formula	space group	system	theory	γ_surf [J/m^2]
Fe2VSe3(10-1) surface	P21/m	-	r²SCAN+rVV10	0.17
Cu4Zn3Ga2(0001) surface	R-3m	-	DFT-r2SCAN	1.19
Fe3Co4	I4/mmm	(105) surface	DFT-r2SCAN	2.84
ZrBe8Sn7As16(112) surface	I-4	-	DFT-r2SCAN	0.92